First-principles data

compound & space group & system & method & remark & result \\
\hline
CaCl2-type CaBr2 & Pnnm & electrons & HSE06 with spin–orbit coupling & - & maximum power factor per unit relaxation time (PF/τ) for Seebeck magnitudes ≥ 100 μV/K at room temperature 6.2 ×10¹⁰ W/(m K² s); maximum power factor per unit relaxation time (PF/τ) for Seebeck magnitudes ≥ 100 μV/K at 600 K 30 ×10¹⁰ W/(m K² s) \\
Mg$_{2}$TeS & No. 122 & negative charge carriers (e⁻) & HSE06 with spin–orbit coupling & - & maximum power factor per unit relaxation time (PF/τ) for Seebeck magnitudes ≥ 100 μV/K at room temperature 1.9 ×10¹⁰ W/(m K² s); maximum power factor per unit relaxation time (PF/τ) for Seebeck magnitudes ≥ 100 μV/K at 600 K 22 ×10¹⁰ W/(m K² s) \\
ZnKAs & No. 194 & negative charge carriers (e⁻) & r²SCAN with spin–orbit coupling & - & maximum S²σ/τ at 600 K 16 ×10¹⁰ W/(m K² s) \\
Bi$_{3}$AsSe$_{3}$ & No. 11 & p-type carriers & HSE06 with spin–orbit coupling & - & maximum S²σ/τ at 600 K 34 ×10¹⁰ W/(m K² s); maximum S²σ/τ at 900 K 60 ×10¹⁰ W/(m K² s) \\
sulvanite VCu$_{3}$S$_{4}$ & - & negative charge carriers (e⁻) & HSE06 with spin–orbit coupling & - & maximum S²σ/τ at room temperature 15 ×10¹⁰ W/(m K² s); maximum S²σ/τ at 600 K 28 ×10¹⁰ W/(m K² s); maximum S²σ/τ at 900 K 34 ×10¹⁰ W/(m K² s) \\
ZnIr$_{2}$B$_{2}$ & No. 139 & negative charge carriers (e⁻) & HSE06 with spin–orbit coupling & - & maximum S²σ/τ at room temperature 4.6 ×10¹⁰ W/(m K² s); maximum S²σ/τ at 600 K 8.8 ×10¹⁰ W/(m K² s); maximum S²σ/τ at 900 K 5.8 ×10¹⁰ W/(m K² s) \\
Sr$_{2}$Te$_{3}$O$_{8}$ & No. 15 & negative charge carriers (e⁻) & HSE06 with spin–orbit coupling & - & maximum S²σ/τ at 600 K 20 ×10¹⁰ W/(m K² s); maximum S²σ/τ at 900 K 23 ×10¹⁰ W/(m K² s) \\
BeZnTe$_{2}$ & No. 122 & negative charge carriers (e⁻) & HSE06 with spin–orbit coupling & - & maximum S²σ/τ at room temperature 13 ×10¹⁰ W/(m K² s); maximum S²σ/τ at 600 K 52 ×10¹⁰ W/(m K² s); maximum S²σ/τ at 900 K 100 ×10¹⁰ W/(m K² s) \\
ScNaCl$_{4}$ & No. 60 & p-type carriers & r²SCAN with spin–orbit coupling & The holes are so heavy that they may hop rather than move in bands, which the calculation assumes & maximum S²σ/τ at room temperature 5.2 ×10¹⁰ W/(m K² s); maximum S²σ/τ at 600 K 7.2 ×10¹⁰ W/(m K² s) \\
GaAlO3 & Pna21 & holes & r²SCAN with spin–orbit coupling & The holes are so heavy that they may hop rather than move in bands, which the calculation assumes & maximum S²σ/τ at 600 K 11 ×10¹⁰ W/(m K² s); maximum S²σ/τ at 900 K 11 ×10¹⁰ W/(m K² s) \\
Zn$_{7}$P$_{10}$ & No. 43 & negative charge carriers (e⁻) & r²SCAN with spin–orbit coupling & - & maximum S²σ/τ at 600 K 20 ×10¹⁰ W/(m K² s); maximum S²σ/τ at 900 K 31 ×10¹⁰ W/(m K² s) \\
SrCa3Hf4O12 & Pm & holes & HSE06 with spin–orbit coupling & - & maximum S²σ/τ at 900 K 28 ×10¹⁰ W/(m K² s) \\
Sr3GaP3 & Cmce & electrons & HSE06 with spin–orbit coupling & - & maximum power factor per unit relaxation time (PF/τ) for Seebeck magnitudes ≥ 100 μV/K at 900 K 20 ×10¹⁰ W/(m K² s) \\
ZnSr$_{2}$SbP & No. 11 & p-type carriers & r²SCAN with spin–orbit coupling & The undoped crystal's own electrons and holes change the coefficient by 10 μV/K or more up to 10¹⁸ per cm³ at 900 K, and the second set's often at heavier doping and lower temperature too. Those values hang on the gap, and on giving electrons and holes the same relaxation time. r2SCAN usually makes a gap too narrow. HSE06 gives these bands a gap of 0.97 eV & maximum S²σ/τ at 900 K 17 ×10¹⁰ W/(m K² s) \\
La$_{4}$N$_{2}$S$_{3}$ & No. 58 & negative charge carriers (e⁻) & r²SCAN with spin–orbit coupling & - & maximum power factor per unit relaxation time (PF/τ) for Seebeck magnitudes ≥ 100 μV/K at room temperature 5.4 ×10¹⁰ W/(m K² s) \\
Ba$_{4}$SbPO & No. 107 & negative charge carriers (e⁻) & r²SCAN with spin–orbit coupling & The undoped crystal's own electrons and holes change the coefficient by 10 μV/K or more up to 10¹⁸ per cm³ at 900 K, and the second set's often at heavier doping and lower temperature too. Those values hang on the gap, and on giving electrons and holes the same relaxation time. r2SCAN usually makes a gap too narrow. HSE06 gives these bands a gap of 1.07 eV & maximum S²σ/τ at 600 K 8.9 ×10¹⁰ W/(m K² s); maximum S²σ/τ at 900 K 18 ×10¹⁰ W/(m K² s) \\